Simulation summary

Within DFT (LDA), ordered VSe0.5S0.5 (space group Pmc21) (remark: doubtful: it includes the strain energy of another functional's geometry) is found to have a mixing enthalpy with respect to Pnma VS and Pnma VSe of 41.58 meV atom⁻¹.